Task: estimate the HSEsol result for a B substitutional on N (site 4 of 5) in HfZr6C2N5 [Imm2, orthorhombic] (on 1 of 10 sublattice sites).
Answer: DOS within ~0.4 eV of EF 0.219 states/eV per atom

Task: estimate the DFT-r2SCAN result for MgLaRu2Ge2 [P4mm, tetragonal].
Answer: DOS within ~0.4 eV of EF 0.388 states/eV per atom